Simulation summary

compound	case	method	remark	quadrupole coupling C_Q of ¹⁷O [MHz]	field-gradient asymmetry η
a-InGaZnO₄ at a low density of 5.24 g/cm³	O atom (bonded to 1 In, 1 Ga and 1 Zn; 2.84 Å from the defect) at an O vacancy holding one H (charge +1; as H on metal; the missing O was bonded to 1 In, 1 Ga and 1 Zn; nearest metals Ga at 1.5 Å, Zn at 2.4 Å, In at 3.3 Å, Zn at 3.4 Å and Zn at 3.4 Å)	DFT-r2SCAN	such values missed their lab check; a learned potential made the glass	5.56	0.09